{"formula": "Al1 Ba1 Ca1 Pt1", "sg": "R3m", "xc": "r2SCAN", "ρλ figure of merit for basal-plane transport [10⁻¹⁶ Ω m²]": 14.07, "ρλ along the c-axis [10⁻¹⁶ Ω m²]": 27.14}
{"formula": "Al1 Zr2", "sg": "I4/mmm", "xc": "PBEsol", "ρλ figure of merit for basal-plane transport [10⁻¹⁶ Ω m²]": 8.835, "ρλ along the c-axis [10⁻¹⁶ Ω m²]": 18.40}
{"formula": "Al1 La2 Rh3", "sg": "R3̄m", "xc": "PBEsol", "ρλ figure of merit for basal-plane transport [10⁻¹⁶ Ω m²]": 21.02, "ρλ along the c-axis [10⁻¹⁶ Ω m²]": 16.71, "Poisson's ratio (Voigt–Reuss–Hill average)": 0.341, "speed of sound (longitudinal, polycrystalline) [km/s]": 4.493, "speed of sound (shear waves, polycrystal) [km/s]": 2.208, "Debye temperature Θ_D from the average sound velocity [K]": 278.8}
{"formula": "Sc2 Se1 Si1", "sg": "P4/mmm", "xc": "PBEsol", "ρλ figure of merit for basal-plane transport [10⁻¹⁶ Ω m²]": 26.73, "ρλ along the c-axis [10⁻¹⁶ Ω m²]": 27.59}
{"formula": "BaCuGa3", "sg": "I4mm", "xc": "PBEsol", "ρλ figure of merit for basal-plane transport [10⁻¹⁶ Ω m²]": 10.96, "ρλ along the c-axis [10⁻¹⁶ Ω m²]": 19.72, "Poisson's ratio (Voigt–Reuss–Hill average)": 0.266, "speed of sound (longitudinal, polycrystalline) [km/s]": 4.020, "speed of sound (shear waves, polycrystal) [km/s]": 2.270, "Debye temperature Θ_D from the average sound velocity [K]": 274.2}
{"formula": "Pt2 Si1", "sg": "I4/mmm", "case": "+2% axial strain in the [001] direction", "xc": "r2SCAN", "ρλ figure of merit for basal-plane transport [10⁻¹⁶ Ω m²]": 16.78, "ρλ along the c-axis [10⁻¹⁶ Ω m²]": 6.566, "strain energy per atom [meV/atom]": 3.603, "uniaxial tensile stress (negative in compression) [GPa]": 3.765}
{"formula": "Au1 Pd1 Pt1 Ta1", "sg": "I4̄m2", "xc": "r2SCAN", "ρλ figure of merit for basal-plane transport [10⁻¹⁶ Ω m²]": 11.20, "ρλ along the c-axis [10⁻¹⁶ Ω m²]": 25.13}
{"formula": "CaPdAlGe", "sg": "R3m", "xc": "r2SCAN", "ρλ figure of merit for basal-plane transport [10⁻¹⁶ Ω m²]": 12.76, "ρλ along the c-axis [10⁻¹⁶ Ω m²]": 15.84}
{"formula": "Al1 Cu1 Y2", "sg": "P4/mmm", "xc": "r2SCAN", "ρλ figure of merit for basal-plane transport [10⁻¹⁶ Ω m²]": 17.49, "ρλ along the c-axis [10⁻¹⁶ Ω m²]": 13.62}
{"formula": "C1 O1 Zr2", "sg": "R3̄m", "case": "under an applied pressure of 2 GPa", "xc": "PBEsol", "ρλ figure of merit for basal-plane transport [10⁻¹⁶ Ω m²]": 8.988, "ρλ along the c-axis [10⁻¹⁶ Ω m²]": 23.61}
{"formula": "Al2 Ga1 Zr1", "sg": "P4/mmm", "case": "constrained to the ZrZn₂Ga lattice", "xc": "r2SCAN", "ρλ figure of merit for basal-plane transport [10⁻¹⁶ Ω m²]": 9.824, "ρλ along the c-axis [10⁻¹⁶ Ω m²]": 8.086}
{"formula": "Ca2 Cu3 Sb1", "sg": "R3̄m", "xc": "PBEsol", "ρλ figure of merit for basal-plane transport [10⁻¹⁶ Ω m²]": 23.74, "ρλ along the c-axis [10⁻¹⁶ Ω m²]": 10.30, "Poisson's ratio (Voigt–Reuss–Hill average)": 0.297, "speed of sound (longitudinal, polycrystalline) [km/s]": 4.412, "speed of sound (shear waves, polycrystal) [km/s]": 2.369, "Debye temperature Θ_D from the average sound velocity [K]": 296.8}
{"formula": "B2 RuAl", "sg": "Pm-3m", "case": "-1.2% uniaxial strain along [001]", "xc": "r2SCAN", "ρλ figure of merit for basal-plane transport [10⁻¹⁶ Ω m²]": 5.572, "ρλ along the c-axis [10⁻¹⁶ Ω m²]": 5.322, "strain energy per atom [meV/atom]": 1.527, "uniaxial tensile stress (negative in compression) [GPa]": -3.129}
{"formula": "Ru1 Si3 Sr1", "sg": "I4mm", "xc": "PBEsol", "ρλ figure of merit for basal-plane transport [10⁻¹⁶ Ω m²]": 13.61, "ρλ along the c-axis [10⁻¹⁶ Ω m²]": 19.58, "Poisson's ratio (Voigt–Reuss–Hill average)": 0.332, "speed of sound (longitudinal, polycrystalline) [km/s]": 5.633, "speed of sound (shear waves, polycrystal) [km/s]": 2.826, "Debye temperature Θ_D from the average sound velocity [K]": 361.5}
{"formula": "Hf1 N2 Sc1", "sg": "P4/mmm", "xc": "PBEsol", "ρλ figure of merit for basal-plane transport [10⁻¹⁶ Ω m²]": 10.16, "ρλ along the c-axis [10⁻¹⁶ Ω m²]": 10.68}
{"formula": "Hf1 Nb1 Ru3 Ta1", "sg": "P4mm", "xc": "PBEsol", "ρλ figure of merit for basal-plane transport [10⁻¹⁶ Ω m²]": 10.76, "ρλ along the c-axis [10⁻¹⁶ Ω m²]": 8.500, "Poisson's ratio (Voigt–Reuss–Hill average)": 0.350, "speed of sound (longitudinal, polycrystalline) [km/s]": 5.130, "speed of sound (shear waves, polycrystal) [km/s]": 2.462, "Debye temperature Θ_D from the average sound velocity [K]": 328.2}
{"formula": "Al1 Nb2 Zr1", "sg": "P4/mmm", "xc": "PBEsol", "ρλ figure of merit for basal-plane transport [10⁻¹⁶ Ω m²]": 9.758, "ρλ along the c-axis [10⁻¹⁶ Ω m²]": 9.614, "Poisson's ratio (Voigt–Reuss–Hill average)": 0.303, "speed of sound (longitudinal, polycrystalline) [km/s]": 5.532, "speed of sound (shear waves, polycrystal) [km/s]": 2.940, "Debye temperature Θ_D from the average sound velocity [K]": 372.8}
{"formula": "Ag1 Zn1 Zr1", "sg": "I4mm", "xc": "r2SCAN", "ρλ figure of merit for basal-plane transport [10⁻¹⁶ Ω m²]": 7.659, "ρλ along the c-axis [10⁻¹⁶ Ω m²]": 12.47}
{"formula": "Au2 Ba1 Sr1", "sg": "P4/mmm", "xc": "PBEsol", "ρλ figure of merit for basal-plane transport [10⁻¹⁶ Ω m²]": 13.13, "ρλ along the c-axis [10⁻¹⁶ Ω m²]": 14.02, "Poisson's ratio (Voigt–Reuss–Hill average)": 0.316, "speed of sound (longitudinal, polycrystalline) [km/s]": 2.686, "speed of sound (shear waves, polycrystal) [km/s]": 1.392, "Debye temperature Θ_D from the average sound velocity [K]": 152.3}
{"formula": "Hf1 Ir2 Ti1 Y1", "sg": "I4̄m2", "xc": "PBEsol", "ρλ figure of merit for basal-plane transport [10⁻¹⁶ Ω m²]": 15.22, "ρλ along the c-axis [10⁻¹⁶ Ω m²]": 16.99, "Poisson's ratio (Voigt–Reuss–Hill average)": 0.397, "speed of sound (longitudinal, polycrystalline) [km/s]": 4.132, "speed of sound (shear waves, polycrystal) [km/s]": 1.709, "Debye temperature Θ_D from the average sound velocity [K]": 212.0}
{"formula": "Ag1 Ca1 Y1 Zn1", "sg": "P4mm", "xc": "PBEsol", "ρλ figure of merit for basal-plane transport [10⁻¹⁶ Ω m²]": 14.97, "ρλ along the c-axis [10⁻¹⁶ Ω m²]": 22.59, "Poisson's ratio (Voigt–Reuss–Hill average)": 0.267, "speed of sound (longitudinal, polycrystalline) [km/s]": 4.058, "speed of sound (shear waves, polycrystal) [km/s]": 2.290, "Debye temperature Θ_D from the average sound velocity [K]": 266.2}
{"formula": "Cu1 Sb1 Sr1", "sg": "P6̄m2", "case": "constrained to the SrPtSb lattice", "xc": "PBEsol", "ρλ figure of merit for basal-plane transport [10⁻¹⁶ Ω m²]": 57.83, "ρλ along the c-axis [10⁻¹⁶ Ω m²]": 80.96}
{"formula": "Ba1 Ga1 Pd1 Sr1", "sg": "R3m", "xc": "PBEsol", "ρλ figure of merit for basal-plane transport [10⁻¹⁶ Ω m²]": 15.74, "Poisson's ratio (Voigt–Reuss–Hill average)": 0.404, "speed of sound (longitudinal, polycrystalline) [km/s]": 2.297, "speed of sound (shear waves, polycrystal) [km/s]": 0.921, "Debye temperature Θ_D from the average sound velocity [K]": 95.13}
{"formula": "Al2 Cu1 Ir1", "sg": "P6̄m2", "xc": "r2SCAN", "ρλ figure of merit for basal-plane transport [10⁻¹⁶ Ω m²]": 9.050, "ρλ along the c-axis [10⁻¹⁶ Ω m²]": 6.728}
{"formula": "SrLaAg2Ga2", "sg": "P-3m1", "xc": "PBEsol", "ρλ figure of merit for basal-plane transport [10⁻¹⁶ Ω m²]": 13.52, "ρλ along the c-axis [10⁻¹⁶ Ω m²]": 14.68, "Poisson's ratio (Voigt–Reuss–Hill average)": 0.324, "speed of sound (longitudinal, polycrystalline) [km/s]": 3.288, "speed of sound (shear waves, polycrystal) [km/s]": 1.678, "Debye temperature Θ_D from the average sound velocity [K]": 194.0}
{"formula": "N2 Ti1 Zr1", "sg": "P4/mmm", "xc": "r2SCAN", "ρλ figure of merit for basal-plane transport [10⁻¹⁶ Ω m²]": 6.533, "ρλ along the c-axis [10⁻¹⁶ Ω m²]": 6.274, "ΔE relative to P6̄m2 [meV/atom]": -64.70}
{"formula": "Ga2 Pd1 Y1 Zn1", "sg": "I4̄m2", "xc": "PBEsol", "ρλ figure of merit for basal-plane transport [10⁻¹⁶ Ω m²]": 11.78, "ρλ along the c-axis [10⁻¹⁶ Ω m²]": 9.578, "Poisson's ratio (Voigt–Reuss–Hill average)": 0.361, "speed of sound (longitudinal, polycrystalline) [km/s]": 4.420, "speed of sound (shear waves, polycrystal) [km/s]": 2.062, "Debye temperature Θ_D from the average sound velocity [K]": 265.3}
{"formula": "Pd1 Ta2", "sg": "I4/mcm", "xc": "PBEsol", "ρλ figure of merit for basal-plane transport [10⁻¹⁶ Ω m²]": 14.24, "ρλ along the c-axis [10⁻¹⁶ Ω m²]": 9.130, "Poisson's ratio (Voigt–Reuss–Hill average)": 0.361, "speed of sound (longitudinal, polycrystalline) [km/s]": 4.600, "speed of sound (shear waves, polycrystal) [km/s]": 2.146, "Debye temperature Θ_D from the average sound velocity [K]": 279.8}
{"formula": "In1 Ti1", "sg": "P4/mmm", "xc": "optB88-vdW", "ρλ figure of merit for basal-plane transport [10⁻¹⁶ Ω m²]": 10.44, "ρλ along the c-axis [10⁻¹⁶ Ω m²]": 16.18}
{"formula": "Co2 Ge2 In1", "sg": "P3̄m1", "xc": "PBEsol", "ρλ figure of merit for basal-plane transport [10⁻¹⁶ Ω m²]": 14.68, "ρλ along the c-axis [10⁻¹⁶ Ω m²]": 39.12, "Poisson's ratio (Voigt–Reuss–Hill average)": 0.345, "speed of sound (longitudinal, polycrystalline) [km/s]": 4.846, "speed of sound (shear waves, polycrystal) [km/s]": 2.358, "Debye temperature Θ_D from the average sound velocity [K]": 320.5}
{"formula": "MoPdZn2", "sg": "P4/mmm", "case": "on the lattice of NbPdZn2", "xc": "r2SCAN", "ρλ figure of merit for basal-plane transport [10⁻¹⁶ Ω m²]": 8.751, "ρλ along the c-axis [10⁻¹⁶ Ω m²]": 15.56}
{"formula": "Al1 C2 Ti1", "sg": "P4/mmm", "xc": "r2SCAN", "ρλ figure of merit for basal-plane transport [10⁻¹⁶ Ω m²]": 8.101, "ρλ along the c-axis [10⁻¹⁶ Ω m²]": 7.021}